{"compound": "the reaction CF3* → CF2* + F* on Mo(110)", "method": "harmonic transition-state theory on rev-vdW-DF2", "remark": "this method missed its lab check on barriers; further bonds break past the saddle", "log10 k_fwd (s⁻¹) at 200 °C": 12.3, "log10 k_fwd (s⁻¹) at 300 °C": 12.5, "log10 k_fwd (s⁻¹) at 400 °C": 12.6, "log10 of the reverse rate constant in s⁻¹ at 300 °C, per site at unit coverages": 2.6}
{"compound": "reaction Ru(Me-amd)(CO)* → Ru(Me-amd)* + CO* on Ru(10-11)", "system": "Me-amd: N,N'-dimethylacetamidinate", "method": "harmonic transition-state theory on rev-vdW-DF2", "remark": "this method missed its lab check on barriers; close to its periodic image, so may depend on the cell's size", "log10 k_fwd (s⁻¹) at 200 °C": 8.1, "log10 k_fwd (s⁻¹) at 300 °C": 9.0, "log10 k_fwd (s⁻¹) at 400 °C": 9.7}
{"compound": "decomposition of SiF2* into SiF* and F* over Ni/Si-terminated NiSi(010) (lattice constants ordered b < a < c)", "method": "harmonic transition-state theory on rev-vdW-DF2", "remark": "this method missed its lab check on barriers", "log10 k_fwd (s⁻¹) at 200 °C": 10.3, "log10 k_fwd (s⁻¹) at 300 °C": 10.7, "log10 k_fwd (s⁻¹) at 400 °C": 10.9, "log10 of the reverse rate constant in s⁻¹ at 300 °C, per site at unit coverages": 7.0, "log10 γ at 300 °C, γ = reaction probability per gas-surface collision": 0.0}
{"compound": "reaction MoH2Cp2* + H* → MoHCp2* + H2* on Si-terminated Mo3Si(110)", "method": "harmonic transition-state theory on RPBE//rev-vdW-DF2", "lg(k_f/s⁻¹) at 200 °C, site-normalised, unit coverages": 11.7, "lg(k_f/s⁻¹) at 300 °C, site-normalised, unit coverages": 12.0, "lg(k_f/s⁻¹) at 400 °C, site-normalised, unit coverages": 12.3, "log10 of the reverse rate constant in s⁻¹ at 300 °C, per site at unit coverages": 9.3}
{"compound": "reaction Ti(cyclo[CCHCHCHCH])* → Ti* + cyclo[CCHCHCHCH]* on Si-terminated C54-TiSi2(111)", "method": "harmonic transition-state theory on RPBE//rev-vdW-DF2", "log10 k_fwd (s⁻¹) at 200 °C": -6.9, "log10 k_fwd (s⁻¹) at 300 °C": -3.3, "log10 k_fwd (s⁻¹) at 400 °C": -0.7}
{"compound": "surface reaction CH2C(ads) → CH2(ads) + C(ads) on Mo/N-terminated β-Mo2N(001)", "method": "harmonic transition-state theory on optB88-vdW//rev-vdW-DF2", "remark": "the same calculation in rev-vdW-DF2 missed its lab check on barriers", "log10 k_fwd (s⁻¹) at 200 °C": 0.8, "log10 k_fwd (s⁻¹) at 300 °C": 3.0, "log10 k_fwd (s⁻¹) at 400 °C": 4.5, "log10 of the reverse rate constant in s⁻¹ at 300 °C, per site at unit coverages": 0.7}
{"compound": "RhCl(PF3)2* + H* → Rh(PF3)2* + HCl* step on the (110) surface of RhAl with mixed Al/Rh termination", "method": "harmonic transition-state theory on rev-vdW-DF2", "remark": "this method missed its lab check on barriers; only an estimate, as no saddle converged", "lg(k_f/s⁻¹) at 200 °C, site-normalised, unit coverages": 7.3, "lg(k_f/s⁻¹) at 300 °C, site-normalised, unit coverages": 8.6, "lg(k_f/s⁻¹) at 400 °C, site-normalised, unit coverages": 9.4, "log10 of the reverse rate constant in s⁻¹ at 300 °C, per site at unit coverages": 13.1}
{"compound": "dissociation step *Rh(CH2CHCH2)3 → *Rh(CH2CHCH2)2 + *CH2CHCH2 on O/Rh(111) with 10.2 O atoms per nm² already on the surface", "system": "1.57 nm² of surface per periodic cell", "method": "harmonic transition-state theory on rev-vdW-DF2", "remark": "this method missed its lab check on clean surfaces' barriers; the path may rise further; only an estimate, as no saddle converged; may be too fast, as any rise to the separated fragments isn't counted", "log10 k_fwd (s⁻¹) at 200 °C": 11.0, "log10 k_fwd (s⁻¹) at 300 °C": 11.3, "log10 k_fwd (s⁻¹) at 400 °C": 11.5}